Relaxed structures from a DFT study of these cases, among others:
- the reaction 1/2 H2(g) → H(surface) on initially bare Si(111), with adatoms and rest atoms (2×2), after adsorbing 1.3 H per nm²
- the reaction H(g) → H(surface) on initially bare Si(111), with adatoms and rest atoms (2×2), after adsorbing 1.3 H per nm²
- the removal of one surface atom as SiH(g) on initially bare Si(111), with adatoms and rest atoms (2×2), after adsorbing 1.3 H per nm²
- the removal of one surface atom as SiH2(g) on initially bare Si(111), with adatoms and rest atoms (2×2), after adsorbing 1.3 H per nm²
- the removal of one surface atom as Si(g) on bare Si(111), with adatoms and rest atoms (2×2)
- the reaction 1/2 H2(g) → H(surface) on initially bare Si(111), with adatoms and rest atoms (2×2), after adsorbing 2.6 H per nm²
- the reaction H(g) → H(surface) on initially bare Si(111), with adatoms and rest atoms (2×2), after adsorbing 2.6 H per nm²
- the removal of one surface atom as SiH(g) on initially bare Si(111), with adatoms and rest atoms (2×2), after adsorbing 2.6 H per nm²

They can include metastable forms and reference structures, such as a clean host or a free molecule. Learned potentials proposed many of the starting structures, and made any amorphous part.

The surface at one coverage (H14Si75), relaxed in r2SCAN+rVV10 with the first 36 atoms held:
89
Lattice="13.3149 0 0 -6.6574 11.531 0 0 0 29" pbc="T T F"
H 2.221 0.004 2
H 8.894 0.004 2.002
H 5.542 1.939 2.002
H 12.199 1.91 2.002
H 2.236 3.848 2.002
H 8.879 3.847 2
H -1.115 5.782 2.002
H 5.541 5.754 2.002
H -4.421 7.691 2.002
H 2.221 7.691 2
H -1.116 9.598 2.002
H 5.543 9.626 2.002
Si 2.219 0 3.497
Si 8.877 0 3.497
Si -1.11 1.922 3.497
Si 5.548 1.922 3.497
Si 2.219 3.844 3.497
Si 8.877 3.844 3.497
Si -1.11 5.766 3.497
Si 5.548 5.766 3.497
Si -4.438 7.687 3.497
Si 2.219 7.687 3.497
Si -1.11 9.609 3.497
Si 5.548 9.609 3.497
Si 0 0 4.282
Si 6.657 0 4.282
Si 3.329 1.922 4.282
Si 9.986 1.922 4.282
Si 0 3.844 4.282
Si 6.657 3.844 4.282
Si -3.329 5.766 4.282
Si 3.329 5.766 4.282
Si 0 7.687 4.282
Si 6.657 7.687 4.282
Si -3.329 9.609 4.282
Si 3.329 9.609 4.282
Si 0.066 0.001 6.626
Si 3.309 1.876 6.622
Si 9.954 1.98 6.626
Si 6.707 3.849 6.621
Si 9.957 5.726 6.622
Si 3.293 5.819 6.626
Si 0.064 7.683 6.626
Si 3.29 9.543 6.631
Si -3.349 9.655 6.621
Si 0.009 3.86 6.664
Si 6.645 7.685 6.664
Si 0.004 11.519 6.664
Si 4.434 3.851 7.117
Si -2.211 7.688 7.117
Si 4.435 11.526 7.067
Si 4.455 0 7.498
Si 1.106 1.942 7.488
Si 7.752 1.91 7.487
Si -2.2 3.85 7.488
Si 1.107 5.761 7.538
Si 7.759 5.78 7.498
Si 4.447 7.683 7.529
Si 1.102 9.615 7.529
Si 7.764 9.59 7.487
Si 4.43 11.516 9.341
Si 4.433 3.848 9.379
Si -2.212 7.684 9.379
Si 1.144 1.931 9.885
Si 7.755 1.937 9.882
Si -2.228 3.878 9.885
Si 7.754 5.764 9.893
Si 1.176 5.88 9.94
Si 4.287 7.658 9.937
Si 1.16 9.464 9.937
Si -5.529 9.607 9.882
Si -2.214 11.519 9.893
Si 12.139 1.806 10.47
Si 5.455 2.061 10.532
Si 2.372 3.885 10.528
Si 5.448 5.643 10.527
Si -1.151 5.918 10.528
Si -4.271 7.677 10.532
Si -1.166 9.461 10.527
Si 5.463 9.684 10.459
Si 2.326 11.495 10.459
Si 8.872 3.848 10.624
Si -4.432 11.529 10.624
Si 2.215 7.679 11.037
Si 4.43 11.516 11.759
Si 4.432 3.853 11.965
Si -2.208 7.687 11.965
H 8.877 3.839 12.118
H -4.443 11.529 12.118

The surface at one coverage (H16Si75), relaxed in r2SCAN+rVV10 with the first 36 atoms held:
91
Lattice="13.3149 0 0 -6.6574 11.531 0 0 0 29" pbc="T T F"
H 2.221 0.004 2
H 8.894 0.004 2.002
H 5.542 1.939 2.002
H 12.199 1.91 2.002
H 2.236 3.848 2.002
H 8.879 3.847 2
H -1.115 5.782 2.002
H 5.541 5.754 2.002
H -4.421 7.691 2.002
H 2.221 7.691 2
H -1.116 9.598 2.002
H 5.543 9.626 2.002
Si 2.219 0 3.497
Si 8.877 0 3.497
Si -1.11 1.922 3.497
Si 5.548 1.922 3.497
Si 2.219 3.844 3.497
Si 8.877 3.844 3.497
Si -1.11 5.766 3.497
Si 5.548 5.766 3.497
Si -4.438 7.687 3.497
Si 2.219 7.687 3.497
Si -1.11 9.609 3.497
Si 5.548 9.609 3.497
Si 0 0 4.282
Si 6.657 0 4.282
Si 3.329 1.922 4.282
Si 9.986 1.922 4.282
Si 0 3.844 4.282
Si 6.657 3.844 4.282
Si -3.329 5.766 4.282
Si 3.329 5.766 4.282
Si 0 7.687 4.282
Si 6.657 7.687 4.282
Si -3.329 9.609 4.282
Si 3.329 9.609 4.282
Si 3.392 1.923 6.614
Si -0.025 3.899 6.613
Si 3.298 5.718 6.624
Si 9.959 5.712 6.628
Si 0.061 7.681 6.627
Si 6.718 7.695 6.627
Si -3.36 9.659 6.624
Si 3.302 9.665 6.628
Si 6.632 11.478 6.612
Si 9.999 1.923 6.669
Si 6.65 3.854 6.673
Si -0.008 11.522 6.673
Si 1.112 1.923 7.057
Si -2.219 7.687 7.109
Si 4.438 7.69 7.109
Si 7.769 1.923 7.445
Si 11.11 0.007 7.513
Si -2.205 3.838 7.514
Si 4.432 3.85 7.514
Si 1.112 5.761 7.535
Si 7.762 5.772 7.51
Si -5.545 9.616 7.535
Si 1.105 9.604 7.51
Si -2.226 11.526 7.514
Si 1.092 1.923 9.283
Si -2.203 7.714 9.373
Si 4.455 7.663 9.374
Si 7.774 1.923 9.801
Si -2.158 3.886 9.92
Si 4.368 3.858 9.92
Si 7.788 5.832 9.912
Si 1.131 9.545 9.912
Si -2.289 11.519 9.92
Si 4.499 11.491 9.919
Si 1.115 5.754 9.965
Si -5.543 9.622 9.965
Si 2.063 0.211 10.548
Si -0.878 1.923 10.547
Si 2.063 3.635 10.549
Si 5.462 5.913 10.55
Si -1.182 5.968 10.547
Si 2.432 7.649 10.55
Si 5.476 9.409 10.547
Si -1.195 9.463 10.55
Si 8.885 0.002 10.61
Si 5.555 1.923 10.609
Si 8.885 3.844 10.61
Si -4.225 7.728 10.55
Si 1.093 1.923 11.975
Si -2.206 7.706 11.992
Si 4.452 7.67 11.992
H 8.851 0.051 12.105
H 5.614 1.923 12.104
H 8.85 3.795 12.104
H 1.094 1.922 13.472

The surface at one coverage (H18Si75), relaxed in r2SCAN+rVV10 with the first 36 atoms held:
93
Lattice="13.3149 0 0 -6.6574 11.531 0 0 0 29" pbc="T T F"
H 2.221 0.004 2
H 8.894 0.004 2.002
H 5.542 1.939 2.002
H 12.199 1.91 2.002
H 2.236 3.848 2.002
H 8.879 3.847 2
H -1.115 5.782 2.002
H 5.541 5.754 2.002
H -4.421 7.691 2.002
H 2.221 7.691 2
H -1.116 9.598 2.002
H 5.543 9.626 2.002
Si 2.219 0 3.497
Si 8.877 0 3.497
Si -1.11 1.922 3.497
Si 5.548 1.922 3.497
Si 2.219 3.844 3.497
Si 8.877 3.844 3.497
Si -1.11 5.766 3.497
Si 5.548 5.766 3.497
Si -4.438 7.687 3.497
Si 2.219 7.687 3.497
Si -1.11 9.609 3.497
Si 5.548 9.609 3.497
Si 0 0 4.282
Si 6.657 0 4.282
Si 3.329 1.922 4.282
Si 9.986 1.922 4.282
Si 0 3.844 4.282
Si 6.657 3.844 4.282
Si -3.329 5.766 4.282
Si 3.329 5.766 4.282
Si 0 7.687 4.282
Si 6.657 7.687 4.282
Si -3.329 9.609 4.282
Si 3.329 9.609 4.282
Si 0.061 0.002 6.622
Si 3.3 1.872 6.622
Si 9.957 1.975 6.622
Si 6.718 3.845 6.622
Si 9.957 5.716 6.622
Si 3.3 5.819 6.622
Si 0.061 7.689 6.622
Si 3.3 9.559 6.622
Si -3.357 9.663 6.622
Si 6.659 0.002 6.67
Si 0.001 3.845 6.67
Si 6.659 7.689 6.67
Si 11.097 0.002 7.072
Si 4.44 3.845 7.072
Si -2.218 7.689 7.072
Si 4.455 0.002 7.518
Si 1.103 1.937 7.518
Si 7.76 1.91 7.518
Si -2.202 3.846 7.518
Si 1.103 5.753 7.518
Si 7.76 5.781 7.518
Si 4.455 7.689 7.518
Si 1.103 9.625 7.518
Si 7.76 9.597 7.518
Si 11.098 0.003 9.299
Si 4.441 3.847 9.299
Si -2.217 7.69 9.299
Si 4.44 0.003 9.928
Si 1.112 1.923 9.928
Si 7.769 1.925 9.928
Si -2.218 3.846 9.928
Si 1.112 5.769 9.928
Si 7.77 5.767 9.928
Si 4.44 7.69 9.928
Si -5.546 9.612 9.928
Si 1.112 9.611 9.928
Si 2.221 0.002 10.646
Si 9.094 0.003 10.551
Si 12.1 1.739 10.552
Si 5.442 2.11 10.552
Si 2.436 3.846 10.551
Si 8.879 3.846 10.646
Si 5.443 5.582 10.552
Si -1.215 5.954 10.552
Si -4.221 7.69 10.551
Si 2.222 7.69 10.646
Si -1.215 9.426 10.552
Si 5.442 9.798 10.552
Si 11.097 0.003 11.974
Si 4.44 3.847 11.974
Si -2.218 7.691 11.974
H 2.222 0.003 12.142
H 8.88 3.846 12.142
H 2.222 7.69 12.142
H 11.095 0.003 13.471
H 4.438 3.847 13.471
H -2.219 7.691 13.471

The surface at one coverage (H20Si75), relaxed in r2SCAN+rVV10 with the first 36 atoms held:
95
Lattice="13.3149 0 0 -6.6574 11.531 0 0 0 29" pbc="T T F"
H 2.221 0.004 2
H 8.894 0.004 2.002
H 5.542 1.939 2.002
H 12.199 1.91 2.002
H 2.236 3.848 2.002
H 8.879 3.847 2
H -1.115 5.782 2.002
H 5.541 5.754 2.002
H -4.421 7.691 2.002
H 2.221 7.691 2
H -1.116 9.598 2.002
H 5.543 9.626 2.002
Si 2.219 0 3.497
Si 8.877 0 3.497
Si -1.11 1.922 3.497
Si 5.548 1.922 3.497
Si 2.219 3.844 3.497
Si 8.877 3.844 3.497
Si -1.11 5.766 3.497
Si 5.548 5.766 3.497
Si -4.438 7.687 3.497
Si 2.219 7.687 3.497
Si -1.11 9.609 3.497
Si 5.548 9.609 3.497
Si 0 0 4.282
Si 6.657 0 4.282
Si 3.329 1.922 4.282
Si 9.986 1.922 4.282
Si 0 3.844 4.282
Si 6.657 3.844 4.282
Si -3.329 5.766 4.282
Si 3.329 5.766 4.282
Si 0 7.687 4.282
Si 6.657 7.687 4.282
Si -3.329 9.609 4.282
Si 3.329 9.609 4.282
Si -0.023 0.046 6.599
Si 9.972 1.949 6.629
Si 3.309 5.741 6.613
Si 6.673 7.627 6.572
Si -3.287 9.615 6.617
Si 3.301 9.647 6.604
Si 3.333 1.917 6.658
Si 0.016 3.842 6.668
Si 6.653 3.844 6.65
Si 9.975 5.773 6.659
Si 0.008 7.683 6.659
Si 0 11.506 6.681
Si 7.749 9.604 7.13
Si 4.437 7.704 7.187
Si 11.08 0.029 7.389
Si 7.758 1.919 7.44
Si -2.214 3.857 7.436
Si 4.426 0 7.499
Si 1.123 1.903 7.483
Si 4.437 3.849 7.452
Si 1.121 5.773 7.485
Si 7.758 5.754 7.506
Si -2.219 7.69 7.458
Si 1.127 9.579 7.516
Si 4.517 7.715 9.443
Si 7.761 9.583 9.391
Si 11.109 0.043 9.727
Si 7.76 1.924 9.796
Si -2.211 3.886 9.791
Si 4.423 3.885 9.818
Si -2.219 7.737 9.828
Si 1.103 1.823 9.872
Si 1.195 5.784 9.869
Si 7.702 5.816 9.91
Si 1.232 9.532 9.921
Si -2.245 11.485 9.895
Si 5.563 9.614 10.365
Si -4.488 7.801 10.504
Si 8.916 0.013 10.566
Si 5.525 1.94 10.579
Si 12.183 1.943 10.559
Si 2.212 3.779 10.59
Si 8.87 3.869 10.577
Si -1.08 5.808 10.574
Si 5.426 5.893 10.584
Si -1.029 9.597 10.617
Si -4.547 11.295 10.581
Si 2.535 7.626 10.66
Si 7.723 9.388 11.919
H 8.975 0.067 12.059
H 12.133 1.903 12.053
H 5.565 1.972 12.075
H 2.246 3.797 12.086
H 8.907 3.81 12.071
H -1.125 5.784 12.07
H -1.09 9.567 12.111
Si 4.389 7.193 12.317
Si 5.468 9.356 12.743
H 3.978 6.481 13.567

The surface at one coverage (H24Si75), relaxed in r2SCAN+rVV10 with the first 36 atoms held:
99
Lattice="13.3149 0 0 -6.6574 11.531 0 0 0 29" pbc="T T F"
H 2.221 0.004 2
H 8.894 0.004 2.002
H 5.542 1.939 2.002
H 12.199 1.91 2.002
H 2.236 3.848 2.002
H 8.879 3.847 2
H -1.115 5.782 2.002
H 5.541 5.754 2.002
H -4.421 7.691 2.002
H 2.221 7.691 2
H -1.116 9.598 2.002
H 5.543 9.626 2.002
Si 2.219 0 3.497
Si 8.877 0 3.497
Si -1.11 1.922 3.497
Si 5.548 1.922 3.497
Si 2.219 3.844 3.497
Si 8.877 3.844 3.497
Si -1.11 5.766 3.497
Si 5.548 5.766 3.497
Si -4.438 7.687 3.497
Si 2.219 7.687 3.497
Si -1.11 9.609 3.497
Si 5.548 9.609 3.497
Si 0 0 4.282
Si 6.657 0 4.282
Si 3.329 1.922 4.282
Si 9.986 1.922 4.282
Si 0 3.844 4.282
Si 6.657 3.844 4.282
Si -3.329 5.766 4.282
Si 3.329 5.766 4.282
Si 0 7.687 4.282
Si 6.657 7.687 4.282
Si -3.329 9.609 4.282
Si 3.329 9.609 4.282
Si 6.657 0.001 6.636
Si 3.349 1.924 6.618
Si 9.988 1.924 6.635
Si 6.657 3.847 6.635
Si -0.008 3.862 6.619
Si -3.328 5.765 6.635
Si 3.329 5.767 6.635
Si 0.003 7.688 6.635
Si 6.661 7.69 6.636
Si -3.328 9.612 6.635
Si 3.33 9.613 6.635
Si 6.649 11.517 6.618
Si 1.111 1.924 7.304
Si 4.438 0 7.433
Si 11.096 0.004 7.432
Si 7.768 1.924 7.42
Si -2.219 3.843 7.432
Si 4.438 3.847 7.432
Si 1.113 5.767 7.433
Si 7.768 5.767 7.423
Si -2.217 7.689 7.419
Si 4.44 7.69 7.42
Si -5.544 9.612 7.432
Si 1.111 9.611 7.423
Si 1.111 1.924 9.604
Si 4.432 0.01 9.793
Si 11.108 0.006 9.793
Si 7.77 1.924 9.771
Si -2.207 3.843 9.793
Si 4.432 3.838 9.793
Si 1.109 5.757 9.794
Si 7.769 5.768 9.777
Si -2.218 7.691 9.771
Si 4.44 7.689 9.771
Si -5.548 9.622 9.793
Si 1.111 9.612 9.777
Si 2.195 0.048 10.523
Si 8.882 0.005 10.54
Si -1.056 1.924 10.523
Si 2.195 3.8 10.523
Si 8.882 3.844 10.539
Si 5.546 5.766 10.54
Si -4.436 7.694 10.54
Si 2.221 7.686 10.54
Si -1.111 9.613 10.54
Si 5.555 1.924 10.55
Si -1.111 5.773 10.55
Si 5.547 9.607 10.55
H 8.873 0.008 12.036
H 5.574 1.925 12.045
H 8.872 3.84 12.035
H -1.121 5.789 12.046
H 5.547 5.775 12.036
H -4.428 7.688 12.036
H 2.23 7.692 12.036
H -1.109 9.603 12.036
H 5.537 9.591 12.045
Si 1.79 0.749 12.705
Si -0.245 1.924 12.705
Si 1.791 3.099 12.705
H 2.214 0.016 13.926
H -1.091 1.925 13.926
H 2.213 3.833 13.926

The surface at one coverage (H28Si75), relaxed in r2SCAN+rVV10 with the first 36 atoms held:
103
Lattice="13.3149 0 0 -6.6574 11.531 0 0 0 29" pbc="T T F"
H 2.221 0.004 2
H 8.894 0.004 2.002
H 5.542 1.939 2.002
H 12.199 1.91 2.002
H 2.236 3.848 2.002
H 8.879 3.847 2
H -1.115 5.782 2.002
H 5.541 5.754 2.002
H -4.421 7.691 2.002
H 2.221 7.691 2
H -1.116 9.598 2.002
H 5.543 9.626 2.002
Si 2.219 0 3.497
Si 8.877 0 3.497
Si -1.11 1.922 3.497
Si 5.548 1.922 3.497
Si 2.219 3.844 3.497
Si 8.877 3.844 3.497
Si -1.11 5.766 3.497
Si 5.548 5.766 3.497
Si -4.438 7.687 3.497
Si 2.219 7.687 3.497
Si -1.11 9.609 3.497
Si 5.548 9.609 3.497
Si 0 0 4.282
Si 6.657 0 4.282
Si 3.329 1.922 4.282
Si 9.986 1.922 4.282
Si 0 3.844 4.282
Si 6.657 3.844 4.282
Si -3.329 5.766 4.282
Si 3.329 5.766 4.282
Si 0 7.687 4.282
Si 6.657 7.687 4.282
Si -3.329 9.609 4.282
Si 3.329 9.609 4.282
Si 0.002 0.001 6.632
Si 6.662 0.001 6.623
Si 3.324 1.937 6.622
Si 9.988 1.924 6.632
Si -0.003 3.847 6.634
Si 6.658 3.845 6.636
Si -3.325 5.775 6.639
Si 3.333 5.758 6.64
Si 0.001 7.688 6.636
Si 6.655 7.686 6.633
Si -3.334 9.596 6.623
Si 3.33 9.608 6.631
Si 4.426 0.001 7.345
Si 11.097 0 7.416
Si 1.109 1.926 7.418
Si 7.769 1.922 7.417
Si -2.222 3.848 7.423
Si 4.446 3.837 7.449
Si 1.111 5.766 7.424
Si 7.769 5.767 7.422
Si -2.212 7.696 7.449
Si 4.436 7.685 7.422
Si 1.112 9.61 7.415
Si 7.765 9.608 7.42
Si 4.432 0.002 9.66
Si 11.104 0.003 9.768
Si 1.109 1.925 9.77
Si 7.762 1.913 9.769
Si 4.449 3.823 9.819
Si 11.092 3.845 9.776
Si 1.11 5.765 9.778
Si 7.769 5.767 9.775
Si -2.209 7.71 9.819
Si 4.433 7.686 9.775
Si -5.546 9.608 9.774
Si 1.105 9.62 9.765
Si 2.238 0.002 10.502
Si 8.886 0 10.529
Si -1.108 1.925 10.548
Si 5.546 1.863 10.545
Si 2.218 3.842 10.55
Si 8.868 3.839 10.538
Si 5.551 5.766 10.548
Si -4.44 7.69 10.549
Si 2.21 7.695 10.537
Si 5.549 9.608 10.535
Si -1.112 9.67 10.545
Si -1.108 5.767 10.55
H 2.296 0.002 11.997
H 2.198 3.84 12.045
H 8.865 3.843 12.034
H -1.098 5.753 12.046
H 5.563 5.786 12.045
H 2.211 7.697 12.033
H 8.85 7.69 12.045
H 5.546 9.607 12.031
H 2.22 11.526 12.026
Si 5.567 1.192 12.804
Si -1.092 10.341 12.804
Si 12.209 1.909 12.889
H -0.383 0.711 13.39
H 10.815 1.876 13.401
H -0.432 3.126 13.41
H 4.35 1.679 13.511
H 6.763 1.711 13.523
H 0.101 9.821 13.526
H -2.311 9.856 13.508

The surface at one coverage (H28Si75), relaxed in r2SCAN+rVV10 with the first 36 atoms held:
103
Lattice="13.3149 0 0 -6.6574 11.531 0 0 0 29" pbc="T T F"
H 2.221 0.004 2
H 8.894 0.004 2.002
H 5.542 1.939 2.002
H 12.199 1.91 2.002
H 2.236 3.848 2.002
H 8.879 3.847 2
H -1.115 5.782 2.002
H 5.541 5.754 2.002
H -4.421 7.691 2.002
H 2.221 7.691 2
H -1.116 9.598 2.002
H 5.543 9.626 2.002
Si 2.219 0 3.497
Si 8.877 0 3.497
Si -1.11 1.922 3.497
Si 5.548 1.922 3.497
Si 2.219 3.844 3.497
Si 8.877 3.844 3.497
Si -1.11 5.766 3.497
Si 5.548 5.766 3.497
Si -4.438 7.687 3.497
Si 2.219 7.687 3.497
Si -1.11 9.609 3.497
Si 5.548 9.609 3.497
Si 0 0 4.282
Si 6.657 0 4.282
Si 3.329 1.922 4.282
Si 9.986 1.922 4.282
Si 0 3.844 4.282
Si 6.657 3.844 4.282
Si -3.329 5.766 4.282
Si 3.329 5.766 4.282
Si 0 7.687 4.282
Si 6.657 7.687 4.282
Si -3.329 9.609 4.282
Si 3.329 9.609 4.282
Si 0 0.003 6.632
Si 6.663 0.008 6.641
Si 3.333 1.921 6.633
Si 9.979 1.911 6.621
Si 0.016 3.847 6.623
Si 6.658 3.845 6.636
Si -3.331 5.77 6.623
Si 3.32 5.766 6.639
Si 0.001 7.689 6.636
Si 6.656 7.689 6.632
Si -3.328 9.612 6.631
Si 3.328 9.606 6.633
Si -2.213 3.834 7.346
Si 4.442 0 7.424
Si 1.114 1.922 7.42
Si 7.773 1.933 7.447
Si 4.437 3.846 7.422
Si 1.101 5.769 7.448
Si 7.767 5.768 7.416
Si -2.22 7.689 7.415
Si 4.437 7.685 7.423
Si -5.548 9.612 7.417
Si 1.11 9.612 7.424
Si 4.438 11.528 7.417
Si 11.097 3.838 9.662
Si 4.445 -0.001 9.778
Si 11.093 0.001 9.769
Si 1.111 1.926 9.773
Si 7.779 1.942 9.817
Si 4.439 3.843 9.775
Si 1.087 5.764 9.818
Si 7.778 5.766 9.768
Si -2.224 7.678 9.766
Si 4.439 7.681 9.776
Si -5.551 9.616 9.768
Si 1.11 9.612 9.778
Si 2.22 0.003 10.536
Si 8.88 0.002 10.55
Si -1.12 1.938 10.502
Si 2.22 3.843 10.549
Si 8.928 3.872 10.548
Si -1.159 5.734 10.544
Si 5.558 5.761 10.539
Si -4.442 7.695 10.528
Si 2.218 7.69 10.549
Si -1.111 9.598 10.539
Si 5.545 9.61 10.534
Si 5.549 1.924 10.561
H 12.167 1.981 11.998
H 2.224 3.827 12.045
H 5.558 5.764 12.035
H -4.439 7.693 12.026
H 2.229 7.708 12.045
H -1.113 9.589 12.035
H 5.549 9.613 12.03
H -4.445 11.529 12.032
H 2.241 11.512 12.045
Si 9.492 4.248 12.807
Si -1.737 5.399 12.804
Si 5.56 1.947 12.901
H 6.247 0.738 13.425
H 4.173 1.982 13.435
H 6.289 3.151 13.382
H 9.64 2.962 13.543
H -0.712 4.561 13.484
H 8.456 5.064 13.497
H -1.855 6.686 13.545

The surface at one coverage (H30Si75), relaxed in r2SCAN+rVV10 with the first 36 atoms held:
105
Lattice="13.3149 0 0 -6.6574 11.531 0 0 0 29" pbc="T T F"
H 2.221 0.004 2
H 8.894 0.004 2.002
H 5.542 1.939 2.002
H 12.199 1.91 2.002
H 2.236 3.848 2.002
H 8.879 3.847 2
H -1.115 5.782 2.002
H 5.541 5.754 2.002
H -4.421 7.691 2.002
H 2.221 7.691 2
H -1.116 9.598 2.002
H 5.543 9.626 2.002
Si 2.219 0 3.497
Si 8.877 0 3.497
Si -1.11 1.922 3.497
Si 5.548 1.922 3.497
Si 2.219 3.844 3.497
Si 8.877 3.844 3.497
Si -1.11 5.766 3.497
Si 5.548 5.766 3.497
Si -4.438 7.687 3.497
Si 2.219 7.687 3.497
Si -1.11 9.609 3.497
Si 5.548 9.609 3.497
Si 0 0 4.282
Si 6.657 0 4.282
Si 3.329 1.922 4.282
Si 9.986 1.922 4.282
Si 0 3.844 4.282
Si 6.657 3.844 4.282
Si -3.329 5.766 4.282
Si 3.329 5.766 4.282
Si 0 7.687 4.282
Si 6.657 7.687 4.282
Si -3.329 9.609 4.282
Si 3.329 9.609 4.282
Si 0.001 0.002 6.631
Si 6.658 0 6.632
Si 3.328 1.923 6.631
Si 9.987 1.923 6.629
Si 0.001 3.844 6.632
Si 6.659 3.845 6.631
Si -3.329 5.766 6.631
Si 3.329 5.767 6.629
Si 0.001 7.689 6.631
Si 6.658 7.687 6.632
Si -3.328 9.61 6.628
Si 3.328 9.61 6.631
Si 4.438 0 7.415
Si 11.096 0.002 7.415
Si 1.11 1.923 7.423
Si 7.768 1.923 7.414
Si -2.219 3.844 7.415
Si 4.438 3.845 7.414
Si 1.111 5.767 7.415
Si 7.768 5.766 7.423
Si -2.219 7.689 7.414
Si 4.438 7.687 7.415
Si -5.546 9.61 7.415
Si 1.11 9.61 7.422
Si 4.44 0.002 9.764
Si 11.097 0 9.765
Si 1.11 1.923 9.777
Si 7.766 1.923 9.764
Si -2.218 3.846 9.765
Si 4.44 3.843 9.765
Si 1.109 5.766 9.766
Si 7.768 5.766 9.777
Si -2.218 7.687 9.764
Si 4.44 7.69 9.766
Si -5.549 9.61 9.765
Si 1.11 9.61 9.777
Si 8.878 0.004 10.532
Si 5.548 1.923 10.542
Si 12.203 1.923 10.533
Si 2.222 3.847 10.533
Si 8.879 3.841 10.532
Si -1.109 5.766 10.541
Si 5.546 5.766 10.532
Si -4.436 7.691 10.533
Si 2.221 7.686 10.533
Si -1.112 9.61 10.532
Si 5.549 9.611 10.543
Si -4.436 11.529 10.531
H 8.883 0.011 12.027
H 12.194 1.923 12.028
H 8.883 3.833 12.027
H 2.227 3.854 12.028
H 5.537 5.766 12.028
H -4.432 7.699 12.028
H 2.225 7.678 12.028
H -1.121 9.61 12.027
H -4.433 11.521 12.027
Si 5.548 1.919 12.882
Si -1.122 5.765 12.882
Si 5.55 9.608 12.883
H 6.255 0.714 13.39
H 4.153 1.907 13.393
H 6.236 3.131 13.397
H -0.413 4.566 13.4
H -2.523 5.745 13.379
H -0.447 6.982 13.403
H 6.245 8.396 13.391
H 4.156 9.611 13.396
H 6.253 10.812 13.396

The surface at one coverage (H36Si75), relaxed in r2SCAN+rVV10 with the first 36 atoms held:
111
Lattice="13.3149 0 0 -6.6574 11.531 0 0 0 29" pbc="T T F"
H 2.221 0.004 2
H 8.894 0.004 2.002
H 5.542 1.939 2.002
H 12.199 1.91 2.002
H 2.236 3.848 2.002
H 8.879 3.847 2
H -1.115 5.782 2.002
H 5.541 5.754 2.002
H -4.421 7.691 2.002
H 2.221 7.691 2
H -1.116 9.598 2.002
H 5.543 9.626 2.002
Si 2.219 0 3.497
Si 8.877 0 3.497
Si -1.11 1.922 3.497
Si 5.548 1.922 3.497
Si 2.219 3.844 3.497
Si 8.877 3.844 3.497
Si -1.11 5.766 3.497
Si 5.548 5.766 3.497
Si -4.438 7.687 3.497
Si 2.219 7.687 3.497
Si -1.11 9.609 3.497
Si 5.548 9.609 3.497
Si 0 0 4.282
Si 6.657 0 4.282
Si 3.329 1.922 4.282
Si 9.986 1.922 4.282
Si 0 3.844 4.282
Si 6.657 3.844 4.282
Si -3.329 5.766 4.282
Si 3.329 5.766 4.282
Si 0 7.687 4.282
Si 6.657 7.687 4.282
Si -3.329 9.609 4.282
Si 3.329 9.609 4.282
Si 0.001 0 6.638
Si 6.652 0.002 6.633
Si 3.337 1.918 6.636
Si 9.983 1.919 6.636
Si 6.652 3.841 6.636
Si -0.016 3.867 6.612
Si -3.324 5.756 6.632
Si 3.333 5.764 6.635
Si 0.007 7.679 6.632
Si 6.66 7.696 6.628
Si -3.324 9.604 6.635
Si 3.337 9.613 6.63
Si 1.1 1.956 7.341
Si 11.099 0.004 7.43
Si 7.764 1.92 7.428
Si 4.432 3.841 7.434
Si 11.094 3.832 7.437
Si 1.118 5.757 7.431
Si 7.768 5.769 7.393
Si -2.213 7.677 7.414
Si 4.443 7.689 7.416
Si -5.54 9.612 7.429
Si 1.113 9.608 7.394
Si -2.221 11.521 7.441
H 1.058 2.069 8.823
Si 7.766 5.772 9.731
Si 1.117 9.592 9.732
Si 7.769 1.914 9.785
Si 4.467 3.84 9.79
Si 11.074 3.839 9.798
Si 1.11 5.766 9.788
Si -2.207 7.67 9.764
Si 4.449 7.674 9.766
Si 7.776 9.574 9.784
Si -2.171 11.484 9.802
Si 4.42 11.507 9.786
H 1.672 1.073 10.216
Si 8.846 3.867 10.518
Si 5.58 5.768 10.54
Si 2.227 7.697 10.512
Si 8.891 7.656 10.526
Si -1.065 9.564 10.547
Si 5.553 9.594 10.548
Si 2.199 11.497 10.521
Si 5.555 1.904 10.56
Si -1.109 5.751 10.554
Si -4.332 11.364 10.674
H 0.07 1.897 10.8
Si 11.906 1.903 10.821
Si 2.414 4.152 10.872
H 1.703 2.892 11.185
H 8.817 3.922 12.012
H -1.116 5.768 12.05
H 8.896 7.644 12.02
H 2.224 7.71 12.006
H 5.552 9.58 12.045
H 2.194 11.461 12.016
H 5.565 1.91 12.055
H 2.76 4.77 12.189
Si 5.642 5.807 12.888
Si -0.965 9.476 12.886
Si -4.481 11.441 13.015
Si 11.328 1.836 13.096
H 9.884 2.081 13.324
H 6.882 6.486 13.345
H -0.055 8.375 13.294
H 1.088 0.865 13.357
H 5.632 4.421 13.425
H 4.472 6.542 13.433
H -0.452 10.755 13.441
H -2.31 9.207 13.456
H 3.439 0.402 13.624
H 11.668 0.498 13.645
H -4.813 10.114 13.592
H -1.206 2.869 13.827
